- RP Sr5Sn4O13, fully relaxed, space group Cmc2_1, axes of the ideal Ruddlesden-Popper cell with a ≤ b: PBEsol on r2SCAN+rVV10 geometries (remark: not checked against measurements) mean Born effective charge of O along a -2.27 e, mean Born effective charge of O along b -2.27 e, mean Born effective charge of O along c -2.24 e
- La/K co-doped perovskite SrZrO3 (1 La_Sr + 1 K_Sr per 8 f.u.), lowest in energy of the configurations tested, no applied stress, space group Pm, referred to pseudocubic axes a ≤ b ≤ c: PBEsol on r2SCAN+rVV10 geometries (remark: not checked against measurements) mean Born effective charge of O along a -2.81 e, mean Born effective charge of O along b -2.81 e, mean Born effective charge of O along c -2.82 e